Simulation summary

## Eu2HoTaO6 in P21/c
r2SCAN meta-GGA results
vibrational free energy at 50 K: 53 meV per atom
vibrational free energy at 100 K: 50 meV per atom
vibrational free energy at 200 K: 37 meV per atom
vibrational free energy at 298 K: 15 meV per atom
vibrational free energy at 600 K: -92 meV per atom
vibrational free energy at 1000 K: -290 meV per atom